According to r²SCAN, TaV3O8 in R-3 has an elastic constant C13 of 224.3 GPa, an elastic constant C33 of 300.9 GPa, an elastic constant C44 of 117.8 GPa, a largest spin moment on one atom of 1.227 μB, a Poisson's ratio (Hill average) of 0.339 and a longitudinal speed of sound in a polycrystal of 7.683 km/s.
At the r²SCAN level, tetragonal Nb-Pt-Ni compound NbPt₂Ni in I4/mmm (remark: without LO-TO splitting) shows a highest zone-center phonon of 204 cm⁻¹.
At the PBEsol level, hexagonal Sc-Ir-Mg compound Sc₃Ir₂Mg₃ in P-62m shows a lowest optical phonon at the zone centre (negative if imaginary) of 80.07 cm⁻¹.
At the WC level, tetragonal MnNiSi₄ (manganese nickel silicide) in P4/mmm (remark: doubtful: it includes the strain energy of another functional's geometry) shows a formation energy of -0.32 eV per atom.